{"compound": "ordered In0.5Al0.5N", "space_group": "R3m, No. 160", "system": "ε_biax = +1.6% in the (0001) plane", "method": "PET-OMAD-S (machine-learned potential)", "strain energy per atom [meV per atom]": 6.416, "avg. in-plane stress (+ = tension) [GPa]": 4.834}